LiAuCm₄O₈ (#65)
functional: DFT-r2SCAN
sizes of spin moments (with spin-orbit coupling, Cm): 6.19 μB

Cs₃PuBr₇ (#8)
functional: r2SCAN+rVV10
sizes of spin moments (with spin-orbit coupling, Pu): 3.81 μB